{"formula": "LaRhHg(0 1 0) surface", "sg": "Cmcm", "xc": "r2SCAN", "surface energy [J/m2]": 0.89}
{"formula": "Mn12Ge5", "sg": "R32", "case": "(10-17) surface", "xc": "r2SCAN", "surface energy [J/m2]": 1.40}
{"formula": "Ce₂Rh₄Pt₂B(1 0 0) surface", "sg": "I4/mmm", "xc": "r2SCAN", "surface energy [J/m2]": 1.80}
{"formula": "SrZn₂As₂(101̄1) surface", "sg": "P3̄m1", "xc": "r2SCAN", "surface energy [J/m2]": 0.43}
{"formula": "BaIn₆(1 0 0) surface", "sg": "Cmmm", "xc": "r2SCAN", "surface energy [J/m2]": 0.41}
{"formula": "SrAg3Sb2", "sg": "C2/m", "case": "(11-2) surface", "xc": "r2SCAN", "surface energy [J/m2]": 0.49}
{"formula": "MnNbOF5·4H2O", "sg": "P21", "case": "(001) surface", "xc": "r2SCAN+rVV10", "surface energy [J/m2]": 0.42}
{"formula": "Cr3Si-type Nb₃Pt(3 2 1) surface", "xc": "r2SCAN", "surface energy [J/m2]": 2.58}
{"formula": "AgInI₄(0 0 1) surface", "sg": "I4̄", "xc": "r2SCAN+rVV10", "surface energy [J/m2]": 0.22}
{"formula": "tetragonal perovskite SrSnO₃(1 0 0) surface", "xc": "r2SCAN", "surface energy [J/m2]": 1.36}
{"formula": "InSb₃Se₆(2 0 1̄) surface", "sg": "P2₁/m", "xc": "r2SCAN+rVV10", "surface energy [J/m2]": 0.22}
{"formula": "Ni₂Rh₇(101̄0) surface", "sg": "P3̄1m", "xc": "r2SCAN", "surface energy [J/m2]": 2.45}